| Formula | Symmetry | System | Method | Result |
|---|---|---|---|---|
| ferroelectric lithium tantalate | R3c, no. 161 | -1.5% uniaxial strain along [0001] | PET-OMat-S (machine-learned potential) | strain energy 1.542 meV atom⁻¹; σ_uniaxial (tensile > 0) -3.111 GPa |
| Na2In3Br2Cl3 | Cm | - | PBEsol | G_Hill 6.22 GPa; aggregate Young's modulus Y (VRH) 16.84 GPa; maximum zone-centre phonon frequency ω_max of the modelled cell 191.0 cm^-1; alloy formation enthalpy from the C2/m parent compounds Na2In3Br5 and Na2In3Cl5 3.695 meV atom⁻¹; ν_VRH 0.353; speed of sound (longitudinal, polycrystalline) 2.679 km/s |